{"formula": "W4VSi3", "sg": "I4/mcm", "case": "(101) surface plane, 10.7 Å thick film", "xc": "HSE12s", "DOS near EF (about ±0.2 eV) [states/eV per atom]": 0.523}
{"formula": "NiRb2H4", "sg": "I4/mmm", "case": "(100) surface plane, 11.7 Å thick film", "xc": "GAM", "VBM depth below vacuum [eV]": 3.19}
{"formula": "Sc4Sr3O9", "sg": "R3", "case": "substitutional Cd on the Sc site (site 2 of 4), 1-in-8 replacement", "xc": "HSE06 hybrid DFT", "calculated widest DOS gap near the Fermi level EF [eV]": 4.087, "total magnetization of the cell [μ_B]": 1, "maximum spin magnetic moment on a single atom [μ_B]": 0.164}
{"formula": "GaAgCa2N", "sg": "P21/m", "case": "(001) surface plane, 22.1 Å thick film", "xc": "PET-MAD-S 1.6 (machine-learned potential)", "surface formation energy [J/m^2]": 0.56}
{"formula": "Cd3ZnS2Te2", "sg": "P3m1", "case": "(11-20) surface, 4.3 Å film", "xc": "HSE06 hybrid DFT", "surface formation energy [J/m^2]": 0.19}
{"formula": "Al2ScCu3SiSe8", "sg": "P-4", "xc": "r2SCAN meta-GGA", "remark": "doubtful", "hole eff. mass (directional harmonic avg.) [m_0]": 1.142}
{"formula": "VSe5", "sg": "Cmcm", "case": "isolated sheet, 2-layer", "xc": "DFT-LDA", "remark": "doubtful: the k-mesh, or the interpolation on it, may be too coarse", "DOS near EF (about ±0.2 eV) [states/eV per atom]": 0.320}
{"formula": "CdSn2Te3", "sg": "I4/mmm", "xc": "optPBE-vdW", "DOS near EF (about ±0.4 eV) [states/eV per atom]": 0.229}
{"formula": "Rh2B", "sg": "Pnma", "case": "(010) surface plane, 3.8 Å thick film", "xc": "r2SCAN meta-GGA", "DOS near EF (about ±0.2 eV) [states/eV per atom]": 1.345}
{"formula": "Al5GaMn4", "sg": "C2/m", "xc": "BLYP", "total magnetic moment per atom [Bohr magnetons per atom]": 0.87}
{"formula": "HgCdSSe", "sg": "P3m1", "case": "(11-20) surface plane, 4.2 Å thick film", "xc": "HSE06 hybrid DFT", "calculated direct band gap [eV]": 2.720}
{"formula": "CoSc5", "sg": "C2/m", "case": "(100) surface plane, 5.1 Å thick film", "xc": "r2SCAN meta-GGA", "average distance from each atom to its closest neighbor [Å]": 2.766, "extent of the slab's atomic coordinates along the surface normal [Å]": 2.937, "shortest interatomic distance [Å]": 2.682}
{"formula": "SnTi3", "sg": "I4/mmm", "case": "(100) surface plane, 8.0 Å thick film", "xc": "HSE06 hybrid DFT", "work function [eV]": 4.12}
{"formula": "AgRh2Si", "sg": "P4/mmm", "xc": "HSE06 hybrid DFT", "DOS near EF (about ±0.2 eV) [states/eV per atom]": 0.342, "⟨vF⟩ [10⁵ m/s]": 6.476}
{"formula": "In4N2PAs", "sg": "P-42m", "case": "substitutional Si on the P site, 1-in-4 replacement", "xc": "GGA-PBEsol", "calculated energy gap between occupied and unoccupied states [eV]": 0.000}
{"formula": "HgScRbBr6", "sg": "P312", "case": "(11-20) surface plane, 7.1 Å thick film", "xc": "HSE06 hybrid DFT", "VBM depth below vacuum [eV]": 7.87}
{"formula": "ZnCd3S3Te", "sg": "Cm", "case": "substitutional Mg on the Zn site, 1-in-4 replacement", "xc": "r2SCAN meta-GGA", "unit cell dimension a [Å]": 15.61, "b [Å]": 4.194, "cell parameter along the c axis [Å]": 7.248, "average of the 4 shortest interatomic distances from the doping site [Å]": 2.563, "volume change per atom [%]": 0.873}
{"formula": "IrTi3Zr2", "sg": "R-3m", "case": "substitutional Ta on the Zr site, 1-in-8 replacement", "xc": "HSE06 hybrid DFT", "DOS near EF (about ±0.4 eV) [states/eV per atom]": 0.872}
{"formula": "Hf2Ti5C2N5", "sg": "P-1", "case": "substitutional O on the N site (next to 6 Ti), 1-in-10 replacement", "xc": "MACE-MPA-0 (machine-learned potential)", "substitution energy E_sub [eV]": -1.66}
{"formula": "Al2MgSe4", "case": "substitutional Ge on the Al site in a sheet, 1-in-8 replacement", "xc": "GGA-PBEsol", "remark": "doubtful", "work function [eV]": 4.50}
{"formula": "Pt4MgCa2Ge3", "sg": "C222", "xc": "r2SCAN meta-GGA", "remark": "doubtful: the cells may differ in a second way, such as a distortion that only some of them made, so their differences needn't come from the stated change", "DOS near EF (about ±0.4 eV) [states/eV per atom]": 0.475}
{"formula": "Sc3As2", "sg": "Pnma", "xc": "LDA+SOC", "calculated electronic band gap [eV]": 0.00}
{"formula": "SnRe3S4Te4", "sg": "R3m", "case": "substitutional Se on the S site (next to 3 Re), 1-in-16 replacement", "xc": "GGA-PBEsol", "DOS near EF (about ±0.4 eV) [states/eV per atom]": 0.407}
{"formula": "Zr5AgSn3", "sg": "P63/mcm", "case": "neutral Ag vacancy, 36-atom cell", "xc": "r2SCAN meta-GGA", "average outward relaxation of the first-neighbor shell around the defect [Å]": -0.135, "max. displacement of host atoms [Å]": 0.244}